| crystal | space group | case | method | Seebeck coefficient S at T = 900 K and doping concentration 1e+18 cm⁻³ [μV K⁻¹] | Seebeck coefficient S at T = 900 K and doping concentration 1e+19 cm⁻³ [μV K⁻¹] | Seebeck coefficient S at T = 900 K and doping concentration 1e+20 cm⁻³ [μV K⁻¹] | Seebeck coefficient S at T = 900 K and doping concentration 1e+21 cm⁻³ [μV K⁻¹] |
|---|---|---|---|---|---|---|---|
| anorpiment (As2S3) | P-1 | electrons | HSE06 with spin–orbit coupling | -707 | -508 | -312 | -129 |
| δ-GeS2 | I41/acd | electron carriers | HSE | -687 | -490 | -298 | -130 |